Simulation summary

At the HSE06 (partly with r²SCAN force constants) + T-matrix level, a Sc_{Al} center in wurtzite aluminum nitride (charge state q = 0) (remark: not checked against measurements) shows a lowest resonant phonon-scattering frequency (sharp or broad, from the scattering phase shifts) of 5.5 THz. At the r²SCAN + T-matrix level, a Mg_{C} center in diamond (carbon) (q = +1, spin state 2S = 3) (remark: not checked against measurements; leaves out scattering by the defect's spin or reorientation) shows a lowest resonant phonon-scattering frequency (sharp or broad, from the scattering phase shifts) of 6.4 THz. According to HSE06 (partly with r²SCAN force constants) + T-matrix, a Bi-for-Al substitution in alpha-aluminum oxide (charge +2) (remark: not checked against measurements; the defect's scattering is probably a little low; a charged defect's resonance can depend on the cell's size) has a lowest resonant phonon-scattering frequency (sharp or broad, from the scattering phase shifts) of 3.6 THz. At the HSE06 (partly with r²SCAN force constants) + T-matrix level, a Cu-for-B substitution in zinc-blende boron phosphide (charge -2) (remark: not checked against measurements; from a small supercell, whose images affect the defect strongly) shows a lowest resonant phonon-scattering frequency (sharp or broad, from the scattering phase shifts) of 4.5 THz.